First-principles data

Crystal & Symmetry & Functional & Mixing energy relative to YSb and YAs in the Fm-3m structure [meV/atom] \\
\hline
ordered YSb$_{0.5}$As$_{0.5}$ & P4/mmm & vdW-DF-C09 & 56.23 \\